oxygen interstitial near the heterointerface of an amorphous ZrO2 film on amorphous Al2O3, depth 0.2 Å in a-Al2O3 from interface 2, q = 0: 1 Al, 1 O and 2 Zr neighbours, q = -2: 1 Al and 2 Zr neighbours | TASK (remark: one site in one model; not converged with the cell's size; the same calculation in HSE06 missed its lab check) | E(0/-2) − E_V, with E_V of amorphous ZrO2 1.26 eV